DFT results

crystal & space group & system & theory & result \\
\hline
trigonal ScGe2SbTe5 & P3m1 & biaxial ε_∥ = +2%, (0001) plane & DFT-LDA & atomic volume 28 A^3/atom \\
monoclinic ordered Cd0.75Zn0.25Se & Cm & biaxial ε_∥ = -2%, (010) plane & GLLB-SC & calculated minimum direct energy gap 1.637 eV \\